First-principles data

PBEsol on r²SCAN geometries gives Y at a substitutional site (Y_Re) in Re [P63/mmc] (remark: not checked against measurements; may not be converged with the cell's size) a solution energy (against bulk Y) of 2.83 eV.

PBEsol on r²SCAN geometries gives a Ga dopant on a W site (Ga_W) in W2C (tungsten carbide) [P-31m] (chemical potentials bounded by the elemental phases or spontaneous vacancy formation, competing compounds not considered) (remark: not checked against measurements) a solution energy (W-rich, Ga from bulk Ga) of 1.67 eV and a solution energy (C-rich, Ga from bulk Ga) of 1.57 eV.

optB86b-vdW on r²SCAN geometries predicts that a Fe dopant on a Ta site (Fe_Ta) in Ta2C (tantalum carbide) [P-3m1] (chemical potentials bounded by the elemental phases or spontaneous vacancy formation, competing compounds not considered) (remark: not checked against measurements) has a solution energy (Ta-rich, Fe from bulk Fe) of 2.23 eV and a solution energy (C-rich, Fe from bulk Fe) of 1.23 eV.

r²SCAN+rVV10 on r²SCAN geometries gives an extra Ir atom in amorphous sp²-bonded BN (charge state 0, ground-state site in each structural model, averaged over models) (remark: not checked against measurements; the glass is a bond-switching model; the guest binds to a flaw of the glass in some cells; the glass settled further in some cells) a solution energy (against bulk Ir) of 2.35 eV and a solution energy (against a free Ir atom) of -5.22 eV.

PBEsol on r²SCAN geometries predicts that silver interstitial in amorphous Si3N4 (defect charge +1, EF at mid-gap, mean over cells (lowest-energy site in each)) (remark: not checked against measurements; a learned potential made the glass; the guest binds to a flaw of the glass in some cells) has a solution energy (against bulk Ag) of 1.47 eV and a solution energy (against a free Ag atom) of -1.62 eV.

PBEsol on r²SCAN geometries predicts that a vanadium dopant on a Mo site in MoC (molybdenum carbide) [P-6m2] (chemical potentials bounded by the elemental phases or spontaneous vacancy formation, competing compounds not considered) (remark: not checked against measurements) has a solution energy (Mo-rich, V from bulk V) of 0.12 eV and a solution energy (C-rich, V from bulk V) of -0.33 eV.

PBEsol on r²SCAN geometries predicts that a Sb dopant on a Ru site (Sb_Ru) in Ru-Al compound Ru2Al3 [I4/mmm] (chemical potentials bounded by the elemental phases or spontaneous vacancy formation, competing compounds not considered) (remark: not checked against measurements) has a solution energy (Ru-rich, Sb from bulk Sb) of 2.96 eV and a solution energy (Al-rich, Sb from bulk Sb) of 1.28 eV.

r²SCAN+rVV10 gives one Ar atom in amorphous GeO2 (at one cell's lowest site, centred 2.87 Å from the nearest atom of the undisturbed glass, closest contact Ar to O 2.99 Å) (remark: not checked against measurements; a learned potential made the glass) a solution energy (from the free gas, negative if bound) of -0.22 eV and a zero-point correction to the solution energy of 0.01 eV.

PBEsol on r²SCAN geometries predicts that Ca on W's site in W [Im-3m] (remark: not checked against measurements) has a solution energy (against bulk Ca) of 3.09 eV.

r²SCAN on r²SCAN+rVV10 geometries predicts that one Ne atom in a-LaAlO3 (at the minimum-energy site of one simulation cell, centre 2.54 Å from the closest atom of the guest-free glass, closest contact Ne···O = 2.65 Å) (remark: not checked against measurements; a learned potential made the glass) has a solution energy (from the free gas, negative if bound) of 0.25 eV.

PBEsol on r²SCAN geometries predicts that magnesium interstitial in amorphous W2C (inserted into the largest voids, then relaxed, average over sites) (remark: not checked against measurements; a learned potential made the glass; an estimate, as the glass settled further at some sites) has a solution energy (against bulk Mg) of 0.98 eV.

r²SCAN+rVV10 on rescaled r²SCAN geometries predicts that B trapped at a vacancy of Ti in Ti2CN [I41/amd] (B next to 1 N and 2 C, including the vacancy's formation, B taken from B2H6 with release of H2, removed Ti referred to the pure element) (remark: not checked against measurements) has a solution energy (without zero-point energy) of 5.16 eV and a solution energy (with zero-point energy from r2SCAN) of 4.84 eV.

DFT (r2SCAN) gives the Na interstitial (Na_i) in RuSi (ruthenium silicide) [Pm-3m] (remark: not checked against measurements; it pushes an atom of Si off its site) a solution energy (against bulk Na) of 7.45 eV.

r²SCAN+rVV10 gives one N2 molecule in a-MgAl2O4 (at the minimum-energy site of one simulation cell, centre 2.23 Å from the closest atom of the guest-free glass, closest contact N···O = 2.39 Å) (remark: not checked against measurements; a learned potential made the glass; bonds of the glass change) a solution energy (from the free gas, negative if bound) of 1.85 eV and a zero-point correction to the solution energy of 0.08 eV.

PBEsol on r²SCAN geometries gives a Co dopant on an Al site (Co_Al) in Ni-Al compound Ni2Al3 [P-3m1] (lowest-energy inequivalent site) (remark: not checked against measurements) a solution energy (against bulk Co and bulk Al) of 2.17 eV.

PBEsol on r²SCAN geometries gives Au on the N site in VN (vanadium(III) nitride) [#187] (remark: not checked against measurements) a solution energy (against bulk Au and N2) of 11.88 eV.